DFT results

| formula | space group | theory | result |
|---|---|---|---|
| (201)-oriented LuPtSi surface | Pnma | r²SCAN | surface formation energy 1.64 J/m² |
| Lu$_3$B$_5$O$_{12}$ | Pmna | r²SCAN | magnetic moment 0.00 μ_B/atom |